Calculated properties

HSE06 gives O on N's site next to a vacancy of N in BN (F-43m) (charge +1, spin 1/2, about Cs symmetry, nucleus: B with 4 N at 1.54 to 1.57 Å, 3.92 Å from the atom with the most spin, mean of 2 alike) (remark: this charge is never the stable one; in a test radical the isotropic part was over 25% off the all-electron value) a boron-11 hyperfine tensor eigenvalue closest to zero of 5.15 MHz, a middle ¹¹B hyperfine tensor eigenvalue (ordered by magnitude) of 5.52 MHz, a largest-magnitude principal value of the ¹¹B hyperfine tensor of 9.31 MHz and a part of the ¹¹B hyperfine constant a_iso due to core-electron spin polarization of -1.00 MHz.